First-principles data

Task: estimate the HSE06 result for Cl on C's site next to Sc on Si's site in 4H-SiC (P63mc) (4H polytype, charge -1, spin 1/2, on the hexagonal site of C and the quasi-cubic site of Si, about C1 symmetry, nucleus: C with 4 Si at 1.84 to 1.90 Å, 1.84 Å from the atom with the most spin).
Answer: A_iso(¹³C) 31.3 MHz, ¹³C anisotropic hyperfine parameter b (A∥ = a + 2b) 1.92 MHz, net unpaired spin inside the atomic Voronoi polyhedron 0.029 electrons, s-projected spin magnetization within the atom's PAW sphere 0.004 electrons and p-orbital spin population in the atom's PAW sphere 0.005 electrons

Task: estimate the PBEsol on HSE06 geometries result for substitutional N adjacent to substitutional Si (N_C–Si_C) in diamond (carbon) (charge 0, spin 1/2, about Cs symmetry, nucleus: C with 4 C at 1.53 to 1.55 Å, 2.34 Å from the atom with the most spin, mean of 2 alike).
Answer: A_iso(¹³C) 36.4 MHz, ¹³C anisotropic hyperfine parameter b (A∥ = a + 2b) 3.00 MHz and net unpaired spin inside the atomic Voronoi polyhedron 0.031 electrons